[r2SCAN+rVV10] silicon barium boron oxide glass (Ba/(Si+Ba+B) = 0.15, B/(Si+Ba+B) = 0.11) (remark: a learned potential made the glass): mean Born charge (B) = 2.21 e, mean Born charge (Ba) = 2.55 e, mean Born charge (O) = -1.68 e, mean Born charge (Si) = 3.22 e
[r2SCAN+rVV10] amorphous Zr94Al6 oxide (remark: a learned potential made the glass): mean Born charge (Al) = 3.02 e, mean Born charge (O) = -2.56 e, mean Born charge (Zr) = 5.19 e
[r2SCAN+rVV10] silicon aluminum titanium oxide glass (Al/(Si+Al+Ti) = 0.27, Ti/(Si+Al+Ti) = 0.09) (remark: a learned potential made the glass): mean Born charge (Al) = 2.68 e, mean Born charge (O) = -1.67 e, mean Born charge (Si) = 3.22 e, mean Born charge (Ti) = 3.65 e
[r2SCAN+rVV10] AlLaBaON glass (31.8 at.% Al, 6.7 at.% La, 6.3 at.% Ba, 37.5 at.% O and 17.7 at.% N) (remark: a learned potential made the glass): mean Born charge (Al) = 2.51 e, mean Born charge (Ba) = 2.69 e, mean Born charge (La) = 3.93 e, mean Born charge (N) = -2.41 e, mean Born charge (O) = -2.14 e
[r2SCAN+rVV10] SiCaON glass (34.3 at.% Si, 3 at.% Ca, 45.2 at.% O and 17.6 at.% N) (remark: a learned potential made the glass): mean Born charge (Ca) = 2.36 e, mean Born charge (N) = -2.05 e, mean Born charge (O) = -1.74 e, mean Born charge (Si) = 3.14 e
[r2SCAN+rVV10] silicon aluminum phosphorus oxide glass (Al/(Si+Al+P) = 0.32, P/(Si+Al+P) = 0.23) (remark: a learned potential made the glass): mean Born charge (Al) = 2.73 e, mean Born charge (O) = -1.59 e, mean Born charge (P) = 3.54 e, mean Born charge (Si) = 3.19 e
[r2SCAN+rVV10] amorphous In55Ge21Sn14W10 oxide (remark: a learned potential made the glass): mean Born charge (Ge) = 3.54 e, mean Born charge (In) = 3.37 e, mean Born charge (O) = -2.05 e, mean Born charge (Sn) = 3.99 e, mean Born charge (W) = 5.69 e
[r2SCAN+rVV10] SiN0.587 glass (ρ = 2.482 g/cm³) (remark: a learned potential made the glass): mean Born charge (N) = -3.02 e, mean Born charge (Si) = 1.78 e
[r2SCAN+rVV10] silicon yttrium aluminum oxide glass (Y/(Si+Y+Al) = 0.36, Al/(Si+Y+Al) = 0.16) (remark: a learned potential made the glass): mean Born charge (Al) = 2.81 e, mean Born charge (O) = -1.90 e, mean Born charge (Si) = 3.22 e, mean Born charge (Y) = 3.64 e
[r2SCAN+rVV10] Si-Se-Te glass (29 at.% Se and 23 at.% Te, balance Si) (remark: a learned potential made the glass): mean Born charge (Se) = -1.39 e, mean Born charge (Si) = 1.27 e, mean Born charge (Te) = -0.88 e
[r2SCAN+rVV10] silicon aluminum yttrium oxide glass (Al/(Si+Al+Y) = 0.21, Y/(Si+Al+Y) = 0.11) (remark: a learned potential made the glass): mean Born charge (Al) = 2.68 e, mean Born charge (O) = -1.71 e, mean Born charge (Si) = 3.23 e, mean Born charge (Y) = 3.48 e
[r2SCAN+rVV10] Sb-Te-Se glass (29 at.% Te and 23 at.% Se, balance Sb) (remark: a learned potential made the glass): mean Born charge (Sb) = 2.66 e, mean Born charge (Se) = -2.72 e, mean Born charge (Te) = -2.30 e
[r2SCAN+rVV10] amorphous Nb66Ti21Ta13 oxide (remark: a learned potential made the glass): mean Born charge (Nb) = 6.35 e, mean Born charge (O) = -2.57 e, mean Born charge (Ta) = 6.45 e, mean Born charge (Ti) = 5.43 e
[r2SCAN+rVV10] zirconium titanium lanthanum oxide glass (Ti/(Zr+Ti+La) = 0.3, La/(Zr+Ti+La) = 0.2) (remark: a learned potential made the glass): mean Born charge (La) = 4.40 e, mean Born charge (O) = -2.59 e, mean Born charge (Ti) = 4.75 e, mean Born charge (Zr) = 5.22 e
[r2SCAN+rVV10] amorphous Sn62Al38 oxide (remark: a learned potential made the glass): mean Born charge (Al) = 2.96 e, mean Born charge (O) = -2.01 e, mean Born charge (Sn) = 4.08 e
[r2SCAN+rVV10] Ge-Zr-O glass (cation ratio Ge:Zr = 70:30) (remark: a learned potential made the glass): mean Born charge (Ge) = 3.51 e, mean Born charge (O) = -1.96 e, mean Born charge (Zr) = 4.85 e
[r2SCAN+rVV10] IGTO glass (Sn:In:Ga = 38:35:27) (remark: a learned potential made the glass): mean Born charge (Ga) = 3.04 e, mean Born charge (In) = 3.36 e, mean Born charge (O) = -2.09 e, mean Born charge (Sn) = 4.05 e
[r2SCAN+rVV10] zinc tin gallium aluminum oxide glass (Sn/(Zn+Sn+Ga+Al) = 0.21, Ga/(Zn+Sn+Ga+Al) = 0.13, Al/(Zn+Sn+Ga+Al) = 0.11) (remark: a learned potential made the glass): mean Born charge (Al) = 2.82 e, mean Born charge (Ga) = 2.95 e, mean Born charge (O) = -2.02 e, mean Born charge (Sn) = 3.91 e, mean Born charge (Zn) = 2.12 e
[r2SCAN+rVV10] niobium lanthanum oxide glass (La/(Nb+La) = 0.38) (remark: a learned potential made the glass): mean Born charge (La) = 4.46 e, mean Born charge (Nb) = 5.52 e, mean Born charge (O) = -2.42 e
[r2SCAN+rVV10] amorphous Si48Te52 (remark: a learned potential made the glass): mean Born charge (Si) = 1.01 e, mean Born charge (Te) = -0.93 e
[r2SCAN+rVV10] BSiON glass (21 at.% B, 16.5 at.% Si, 58.8 at.% O and 3.8 at.% N) (remark: a learned potential made the glass): mean Born charge (B) = 2.20 e, mean Born charge (N) = -1.83 e, mean Born charge (O) = -1.57 e, mean Born charge (Si) = 3.26 e
[r2SCAN+rVV10] hafnium yttrium oxide glass (Y/(Hf+Y) = 0.3) (remark: a learned potential made the glass): mean Born charge (Hf) = 4.88 e, mean Born charge (O) = -2.48 e, mean Born charge (Y) = 3.89 e
[r2SCAN+rVV10] silicon germanium strontium oxide glass (Ge/(Si+Ge+Sr) = 0.2, Sr/(Si+Ge+Sr) = 0.1) (remark: a learned potential made the glass): mean Born charge (Ge) = 3.23 e, mean Born charge (O) = -1.66 e, mean Born charge (Si) = 3.24 e, mean Born charge (Sr) = 2.41 e
[r2SCAN+rVV10] silicon aluminum calcium oxide glass (Al/(Si+Al+Ca) = 0.34, Ca/(Si+Al+Ca) = 0.17) (remark: a learned potential made the glass): mean Born charge (Al) = 2.66 e, mean Born charge (Ca) = 2.35 e, mean Born charge (O) = -1.71 e, mean Born charge (Si) = 3.13 e